First-principles data

formula & symmetry & system & functional & remark & EA [eV] & measured \\
\hline
aluminium thiophosphate (AlPS$_4$) & I$\bar{4}$, No. 82 & (100) face, 5.5 Å thin film & HSEsol & - & 2.9 & - \\
Hf$_3$S$_5$Te & - & free-standing 2D crystal & HSE06 hybrid DFT & - & 4.7 & - \\
Bi$_2$Te$_2$Se & R3m, No. 160 & free-standing 2D crystal, 1 layer thick & RPBE+D3 & doubtful & 4.2 & - \\
hexagonal Na3Sb & P63/mmc & (0001) surface, 9.5 Å film & r2SCAN meta-GGA & - & 1.8 & Na3Sb (hexagonal, P63/mmc): electron affinity 2.5 eV (n-type) \\